a-InGaZnO4 model prepared by cooling at 270 K/ps, O atom (bonded to 2 In, 1 Ga and 1 Zn; 3.20 Å from the defect) at interstitial H (charge -1; as a hydroxyl; nearest metals Zn at 2.6 Å, Zn at 2.7 Å, Zn at 2.8 Å, In at 2.9 Å and In at 3.3 Å)
functional: LAK on r2SCAN geometries
remark: such values missed their lab check; a learned potential made the glass; metals trap two of the electrons, and in HSE06 such forms are almost never as stable as charge +1; includes a lasting rearrangement of the glass; the sign means little, as η is near 1
¹⁷O quadrupolar coupling constant C_Q: -1.25 MHz